Compound	Space group	System	Theory	Remark	Result
Si cluster model SiH(SiH<sub>3</sub>)<sub>2</sub>-H undergoing Si-H oxidation by H<sub>2</sub>O<sub>2</sub> in water	-	reactants plus 2 explicit H2O, etchant conc. 1 M, multistep oxidative route	r2SCAN-D4/SMD//B3LYP-D4	this method missed its lab check; the change with temperature is unreliable	decadic logarithm of the Eyring–Polanyi rate per bond in s⁻¹ at 80 °C with etchant at 1 mol dm⁻³ -5.2
step SiH<sub>2</sub>Cl<sub>2</sub>* → SiH<sub>2</sub>Cl* + Cl* on Si-precovered CsCl-type RuSi(110) (Ru/Si termination, 14.4 Si nm⁻²)	-	lateral cell area: 0.97 nm²	harmonic transition-state theory on r2SCAN+rVV10//rev-vdW-DF2	the same calculation in rev-vdW-DF2 missed its lab check on clean surfaces' barriers	log10 of the rate constant of the forward reaction in s⁻¹ at 200 °C 1.2; log10 of the rate constant of the forward reaction in s⁻¹ at 300 °C 3.0; log10 of the rate constant of the forward reaction in s⁻¹ at 400 °C 4.3; log10 of the probability of reaction per surface impingement from the gas at 300 °C -9.7
α-cristobalite SiO2(101) with 4.9 single silanols per nm²	-	O atom (in C3H9O4Si; bonded to O and Si) of the adsorbed product of the step O-SiMe2(OMe)* + O3 → O-SiMe(OMe)(OOOMe)* (earlier: SiMe2(OMe)2 binds at O-H and loses OMe as MeOH), coverage 0.61 per nm²	HSE06 ΔSCF on r2SCAN+rVV10 geometries	not checked against measurements; the product may have lower forms; less sure, as electrons probably drifted into a level that the hole pulls down	O 1s binding energy minus that of O bonded to O in gaseous O<sub>3</sub> -2.74 eV
diamond cubic silicon	-	defect pair of a substitutional Sb atom and a substitutional Sb atom (Sb<sub>Si</sub>–Sb<sub>Si</sub>), net magnetization 0 μB (q = +2), 1 μB (q = +1)	HSE06	the pair isn't bound at some charges; depends on the cell's size; such energies were too low in their lab check	vertical PL energy, conduction band electron captured by the defect at q = +2 0.23 eV; vertical optical ionization energy, electron to the conduction band, initial charge state +1 0.26 eV; vertical optical emission energy, defect to valence band, charge +1 before capture 0.88 eV; vertical absorption energy for exciting a valence band electron to the defect at charge +2 0.90 eV
Sc(MeCp)3 adsorbed on Sc/Si-terminated ScSi(010) (axes c < a < b)	-	-	optB88-vdW//rev-vdW-DF2	the same calculation in rev-vdW-DF2 missed its lab check on binding energies; an adsorbed state has a lower form, perhaps behind a barrier	harmonic-oscillator adsorption free energy at 10 Pa, 200 °C -0.54 eV; harmonic-oscillator adsorption free energy at 10 Pa, 300 °C -0.20 eV; harmonic-oscillator adsorption free energy at 10 Pa, 400 °C 0.12 eV
bare RuAl(110)	-	ordered monolayer of the carboxylic acid C12H24O2 (R-COOH → RCOO* + ½ H2, R = undecyl), 3.99 molecules per nm², 1 per cell	rev-vdW-DF2	this kind of calculation missed its lab check; r2SCAN+rVV10's magnetism here may be an artefact	monolayer height, measured from the uncoated surface's highest atom to the molecules' highest atom with H omitted 13.4 Å
reaction Al(CH3CH(CH2)CH3)3* → Al(CH3CH(CH2)CH3)2* + CH3CH(CH2)CH3* on Al/Ni-terminated NiAl(110) precovered with 1.2 acac per nm²	-	1.64 nm² cell, acac: acetylacetonate	harmonic transition-state theory on RPBE//rev-vdW-DF2	the saddle has no imaginary mode on a rigid slab; may be too fast, as any rise to the separated fragments isn't counted; the reactant is unbound in this method, so this means little	log10 of the rate constant of the forward reaction in s⁻¹ at 200 °C 13.0; log10 of the rate constant of the forward reaction in s⁻¹ at 300 °C 13.1; log10 of the rate constant of the forward reaction in s⁻¹ at 400 °C 13.1
amorphous In-Ga oxide (In:Ga = 1:5)	-	O atom (bonded to 3 Ga; 2.09 Å from the defect) at interstitial H (charge -1; as a hydroxyl; nearest metals Ga at 2.3 Å, Ga at 2.7 Å, Ga at 2.7 Å, Ga at 2.7 Å and In at 2.8 Å)	r²SCAN	not checked against measurements; a learned potential made the glass; metals trap two of the electrons, and in HSE06 such forms are almost never as stable as charge +1; includes a lasting rearrangement of the glass; without the cell's charged background, about 0.2 eV higher per unit of positive charge; with the core hole its sign may differ	initial-state O 1s core-level binding energy shift relative to the O average in the defect-free film -0.46 eV; initial-state contribution to the O 1s binding energy shift, referenced to the same atom with no defect present -0.22 eV
wurtzite gallium(III) nitride	P6<sub>3</sub>mc	defect pair of Ga-site Zn and a N vacancy (Zn<sub>Ga</sub>–V<sub>N</sub>), net magnetization 1 μB (q = +1), 0 μB (q = 0)	HSE06	one charge is never the lowest (negative U); such barriers missed their lab check, and real ones can be far lower	classical electron trapping barrier from configuration-coordinate potential energy curves, defect charge +1 before capture 0.53 eV; Marcus-theory energy barrier to electron capture, initial charge +1 0.59 eV; classical activation energy for hole capture at charge 0, from the CC diagram 0.00 eV; Marcus barrier for hole capture in charge state 0 0.00 eV
bare Pt(111) substrate	-	ordered monolayer of the alkyne C20H38 (R-C≡CH → RCC* + ½ H2, R = octadecyl), surface density 5 molecules per nm², 1 in each cell	BEEF-vdW on rev-vdW-DF2 geometries	this kind of calculation missed its lab check; such changes were mostly too negative	work function change upon coating -1.90 eV
an extra Y atom in porous organosilicate glass (SiCOH) with two methyl groups to three Si	-	charge +1, Fermi level at mid-gap, mean over cells' lowest sites	PBEsol on r2SCAN geometries	not checked against measurements; the glass is a bond-switching model	heat of solution relative to bulk Y -0.95 eV; solution energy referenced to the isolated Y atom -5.56 eV
purple gold (AuAl<sub>2</sub>)	Fm-3m	Al-site Pt (Pt<sub>Al</sub>), element-rich limits at μ<sub>i</sub> = μ<sub>i</sub>(pure element) or where a vacancy formation energy reaches zero, other compounds neglected	PBEsol on r2SCAN geometries	not checked against measurements	solution energy of Pt under Au-rich conditions, relative to bulk Pt -0.13 eV; solution energy of Pt under Al-rich conditions, relative to bulk Pt 0.55 eV